Li2SnGeSeS3 (space group Cm) by PBEsol -> average electron effective mass 0.33 m_0
LiInTe2 (space group P-3m1), -0.75% uniaxial strain along [11-20] by GW (G0W0 from HSE06) -> computed bandgap 0.90 eV; vs expt.: unstrained LiInTe2 (tetragonal, I-42d): band gap 1.5 eV (direct)
FePtNi2N (space group P4/mmm) by MACE-MPA-0 (machine-learned potential) (remark: not the ground state) -> ΔHf -0.11 eV atom⁻¹
BAl2PAs2 (space group I-4m2) by PBEsol -> atomic volume 18.9 Å³ per atom
Cd2SnGeP4 (space group I-4) by PBEsol -> lowest zone-centre optic mode frequency (negative when imaginary) 57.92 1/cm
zinc-blende ZnS (space group F-43m), -2% uniaxial strain along [001] by PBEsol+D3(BJ) -> strain-induced change in total energy 1.318 meV atom⁻¹, uniaxial normal stress (compression negative) -1.079 GPa
Bi4P2Se3 (space group P-3m1) by LDA (remark: doubtful: the gap is so narrow that the bands may be inverted) -> direction-averaged hole mass mh (harmonic mean) 0.375 m_0
Co2Si (space group P-62m) by LDA (remark: doubtful: it includes the strain energy of another functional's geometry) -> ΔHf -0.41 eV atom⁻¹; vs expt.: Co2Si (Pnma): formation enthalpy -115.9 kJ/mol (298 K)
HfTi2Zn (space group P4/mmm) by r²SCAN (remark: doubtful) -> average electron speed at the Fermi level 2.098 10⁵ m/s
GeSi5C2 (space group Pmm2), +3.6% uniaxial strain along [100], other dimensions held by AM05 -> N(E) within ~0.2 eV of EF 0.106 states/eV per atom, strain-induced change in total energy 8.322 meV atom⁻¹, uniaxial normal stress (compression negative) 5.655 GPa
MgGdCu2 (space group Fm-3m) by HISS -> N(E) within ~0.2 eV of EF 0.401 states/eV per atom, DOS spin polarization near EF -8.23 %, G_VRH 26.64 GPa, VRH-averaged elastic modulus E 70.37 GPa, C11 103.8 GPa, C12 46.18 GPa
Mg3Zn2Se5 (space group I-4m2) by PBEsol (remark: doubtful: two programs disagree under PBEsol) -> lowest zone-centre optic mode frequency (negative when imaginary) 46.05 1/cm
MgMoN2 (space group P6_3mc) by PBEsol (remark: without LO-TO splitting) -> highest optical phonon frequency at Γ 847 1/cm
CeIr (space group P6_3/mmc) by PBEsol+U -> atomic volume 22.4 Å³ per atom
stannite Cu2HgSnTe4, +2.25% biaxial strain in the (001) plane, other dimensions held by PBEsol -> computed bandgap 0.00 eV
LaHgHfAs3 (space group P2_1/m) by TM (remark: doubtful: it includes the strain energy of another functional's geometry) -> ΔHf -0.84 eV atom⁻¹
V4Ge3Sn (space group R3m) by PBEsol (remark: without LO-TO splitting) -> highest optical phonon frequency at Γ 303 1/cm
YBO2S (space group Cmc2_1) by LDA (remark: doubtful: it includes the strain energy of another functional's geometry) -> ΔHf -2.77 eV atom⁻¹
BeAg2TiS4 (space group I-42m) by PET-OMAD-S (machine-learned potential) -> atomic volume 19.5 Å³ per atom
SnZnSe2 (space group P63mc) by r2SCAN+rVV10 -> ΔHf -0.49 eV atom⁻¹
Zr2PtS4Se2 (space group P3m1) by DD-PBE0 -> computed minimum direct energy gap 1.505 eV
CaLaPdCu (space group Amm2) by MACE-MPA-0 (machine-learned potential) -> G_VRH 18.70 GPa, VRH-averaged elastic modulus E 49.22 GPa, ν_VRH 0.316, polycrystalline longitudinal sound velocity 3.461 km s⁻¹, S-wave velocity of the polycrystalline material 1.794 km s⁻¹, Debye temperature derived from elastic moduli 204.6 K
Pb2SnSTe2 (space group P3m1), at 3 GPa by LAK -> computed minimum direct energy gap 1.013 eV
LiFeF4 (space group Cmmm) by PBEsol+DMFT -> computed bandgap 5.06 eV